Computed values

| formula | symmetry | case | theory | result |
|---|---|---|---|---|
| hexagonal AlCoU | P6̄2m | - | r2SCAN | electronic density of states near the Fermi level (within about 0.2 eV) 0.787 states/eV per atom; DOS spin polarization near EF 15.39 %; largest single-site spin moment (m_max) 1.844 μB |
| tetragonal ZnCaSr₄ | P4/mmm | - | r2SCAN+D3(BJ) | electronic density of states near the Fermi level (within about 0.2 eV) 1.137 states/eV per atom |
| WPtNi6 | P4/mmm | - | PBEsol | electronic density of states near the Fermi level (within about 0.2 eV) 0.782 states/eV per atom |
| tetragonal Cd₆PtSr | P4/mmm | - | r2SCAN | electronic density of states near the Fermi level (within about 0.2 eV) 0.468 states/eV per atom |
| orthorhombic Rh₃HfZr₂ | Immm | - | BEEF-vdW | electronic density of states near the Fermi level (within about 0.2 eV) 0.490 states/eV per atom |
| Cu2HgSnSTe3 | Cm | +1% uniaxial strain along [010] | PBEsol | electronic density of states near the Fermi level (within about 0.2 eV) 0.081 states/eV per atom; total energy per atom referenced to zero strain 0.437 meV/atom; uniaxial stress σ (positive in tension) 0.587 GPa |
| cubic Pt₄SmBa | F4̄3m | - | r2SCAN | electronic density of states near the Fermi level (within about 0.2 eV) 1.912 states/eV per atom; DOS spin polarization near EF 69.26 %; largest single-site spin moment (m_max) 5.375 μB |
| orthorhombic Sn₃Sr₄Si | Pmm2 | +3% [001] uniaxial strain, lateral dimensions fixed | TM | electronic density of states near the Fermi level (within about 0.2 eV) 0.472 states/eV per atom |